DFT results

DFT (LDA) run on Bi3SbTe6 (R3m, rhombohedral) finished: cell volume per atom = 33 Å^3/atom